Q: What does DFT-r2SCAN give for N in the symmetric tilt Σ3(111)/[1-10] GB of fcc Rh (one solute atom per 0.75 nm²) (remark: this method missed its lab check)?
A: The segregation energy from interstitial solution in bulk rhodium to the energetically most favourable site (negative if bound) is 0.00 eV.